InGaZnO4 in P2/m, Mg–W complex (Mg_Zn–W_In), Ga and Zn ordered in rows, charge +1, spin 1, on the In site with 6 O at a mean 2.19 Å, about C1 symmetry, nucleus: Ga with 5 O at 1.86 to 2.16 Å, 3.6 Å from the atom with the most spin; HSE06 hybrid DFT (remark: sensitive to the k-mesh); nuclear quadrupole coupling constant (NQCC) of gallium-69: 16.9 MHz; electric field gradient asymmetry parameter: 0.17; integrated spin magnetization in the atom's Voronoi volume: 0.002 electrons; site-projected net spin of s character (PAW sphere): 0.002 electrons; site-projected net spin of p character (PAW sphere): 0.001 electrons
β-Ga2O3, Al–Ti complex (Al_Ga–Ti_Ga), charge 0, spin 1/2, on the Ga site with 6 O at a mean 2.00 Å and the Ga site with 6 O at a mean 2.00 Å, about C1 symmetry, nucleus: Ga with 6 O at 1.93 to 2.08 Å, 3.08 Å from the atom with the most spin; DD-PBE0 on HSE06 geometries; nuclear quadrupole coupling constant (NQCC) of gallium-69: 7.67 MHz; integrated spin magnetization in the atom's Voronoi volume: 0.006 electrons
wurtzite GaN in P63mc, F on N's site next to P on N's site, charge +1, spin 1/2, about C1 symmetry, nucleus: Ga with 4 N at 1.93 to 1.95 Å, 5.17 Å from the atom with the most spin; DD-PBE0 on HSE06 geometries (remark: this charge is never the stable one; the sign means little, as η is near 1); nuclear quadrupole coupling constant (NQCC) of gallium-69: -5.54 MHz
ordered Hf0.5Zr0.5O2 in Pc, Ga–H complex (Ga_Hf–H_i), polar orthorhombic phase, Hf and Zr in alternate (001) planes, charge -1, spin 1/2, about C1 symmetry, nucleus: Ga with 3 O at 1.87 to 1.99 Å and 1 H at 1.90 Å, part of the defect and with the most spin; DD-PBE0 on HSE06 geometries (remark: this charge is never the stable one); nuclear quadrupole coupling constant (NQCC) of gallium-69: 31.6 MHz; integrated spin magnetization in the atom's Voronoi volume: 0.310 electrons
wurtzite AlN, Ga–Hf complex (Ga_Al–Hf_Al), charge 0, spin 1/2, about C1 symmetry, nucleus: Ga with 4 N at 1.93 to 1.95 Å, part of the defect, 3.14 Å from the atom with the most spin; PBEsol on HSE06 geometries; nuclear quadrupole coupling constant (NQCC) of gallium-69: 6.65 MHz; integrated spin magnetization in the atom's Voronoi volume: 0.010 electrons
monoclinic ZrO2, Ga–vacancy complex (Ga_Zr–Vac_O), charge -2, spin 1/2, on the O site with 3 Zr at a mean 2.09 Å, about C1 symmetry, nucleus: Ga with 2 O at 1.93 to 2.14 Å, part of the defect, 2.99 Å from the atom with the most spin; HSE06 hybrid DFT; nuclear quadrupole coupling constant (NQCC) of gallium-69: -50.5 MHz; electric field gradient asymmetry parameter: 0.84; integrated spin magnetization in the atom's Voronoi volume: 0.059 electrons; site-projected net spin of s character (PAW sphere): -0.008 electrons; site-projected net spin of p character (PAW sphere): 0.017 electrons; d-orbital spin population in the atom's PAW sphere: 0.003 electrons
rutile GeO2 in P42/mnm, Ga on Ge's site next to Si on Ge's site, charge 0, spin 1/2, about Cs symmetry, nucleus: Ga with 6 O at 1.89 to 2.08 Å, part of the defect, 2.08 Å from the atom with the most spin; HSE06 hybrid DFT; nuclear quadrupole coupling constant (NQCC) of gallium-69: 15.2 MHz; electric field gradient asymmetry parameter: 0.57; integrated spin magnetization in the atom's Voronoi volume: -0.005 electrons; site-projected net spin of s character (PAW sphere): -0.002 electrons; site-projected net spin of p character (PAW sphere): -0.004 electrons; d-orbital spin population in the atom's PAW sphere: -0.001 electrons
alpha-Al2O3, Ga–La complex (Ga_Al–La_Al), charge +1, spin 1/2, about C1 symmetry, nucleus: Ga with 5 O at 1.82 to 2.12 Å, part of the defect, 2.36 Å from the atom with the most spin; PBEsol on HSE06 geometries; nuclear quadrupole coupling constant (NQCC) of gallium-69: 26.3 MHz; integrated spin magnetization in the atom's Voronoi volume: -0.002 electrons
alpha-quartz SiO2 in P3221, Ga on Si's site next to Zr on Si's site, charge 0, spin 1/2, about C1 symmetry, nucleus: Ga with 4 O at 1.75 to 1.93 Å, part of the defect, 1.93 Å from the atom with the most spin; HSE06 hybrid DFT (remark: HSE06, which gave the structure, may spread the hole too far); nuclear quadrupole coupling constant (NQCC) of gallium-69: 57.9 MHz; electric field gradient asymmetry parameter: 0.48; integrated spin magnetization in the atom's Voronoi volume: -0.010 electrons; site-projected net spin of s character (PAW sphere): -0.004 electrons; site-projected net spin of p character (PAW sphere): -0.010 electrons